1. millerite (NiS) [R3m]: DFT-LDA DOS near E$_F$ (about ±0.4 eV) 0.487 states/eV per atom
2. Li$_3$Si$_2$ [No. 127]: r2SCAN+D3(BJ) (remark: doubtful) DOS near E$_F$ (about ±0.4 eV) 0.152 states/eV per atom